{"formula": "Fe7Al3H2", "sg": "Cmmm", "xc": "r²SCAN", "unscreened plasma frequency [eV]": 4.36, "root-mean-square Fermi velocity [×10⁵ m/s]": 4.10, "ρ_0 × λ [×10⁻¹⁶ Ω m²]": 13.4, "lowest Drude plasma frequency [eV]": 4.00, "largest principal value of ω_p [eV]": 4.57, "figure of merit ρλ along the optimal transport axis [×10⁻¹⁶ Ω m²]": 12.3}
{"formula": "ZnRh2Se4 (zinc rhodium selenide)", "sg": "Fd-3m, no. 227", "xc": "r²SCAN", "number of electrons in occupied 3d states per Zn atom": 10, "centre of gravity of the occupied Zn 3d states with respect to the top of the valence band [eV]": -7.12, "number of electrons in occupied 4d states per Rh atom": 7.9, "centre of gravity of the occupied Rh 4d states with respect to the top of the valence band [eV]": -2.44, "number of electrons in occupied 4p states per Se atom": 4.5, "centre of gravity of the occupied Se 4p states with respect to the top of the valence band [eV]": -3.34}
{"formula": "Ag2BaS2Se2Si", "sg": "C2, no. 5", "xc": "r2SCAN+rVV10", "average Bader charge of Ag [e]": 0.34, "average Bader charge of Ba [e]": 1.50, "average Bader charge of Si [e]": 2.48, "average Bader charge of Se [e]": -1.09, "average Bader charge of S [e]": -1.24}
{"formula": "MgZnSeS", "sg": "P3m1", "xc": "r²SCAN", "number of electrons in occupied 3d states per Zn atom": 10, "centre of gravity of the occupied Zn 3d states with respect to the top of the valence band [eV]": -6.05, "number of electrons in occupied 4p states per Se atom": 5.3, "centre of gravity of the occupied Se 4p states with respect to the top of the valence band [eV]": -2.02, "number of electrons in occupied 3p states per S atom": 5.4, "centre of gravity of the occupied S 3p states with respect to the top of the valence band [eV]": -2.35}